Formula; Case; Theory; Remark; Result
gaseous ZrCpBr; name: bromo(cyclopentadienyl)zirconium; ωB97M-V//ωB97X-D3(BJ); "not checked against measurements; a ground state's spin is unsure"; "electron affinity E(optimized neutral) − E(optimized anion) 0.75 eV; vertical detachment energy of the anion 0.77 eV"
gaseous CH3SiH2CH2SiH2; -; ωB97M-V//ωB97X-D3(BJ); not checked against measurements; electron affinity E(optimized neutral) − E(optimized anion) 1.47 eV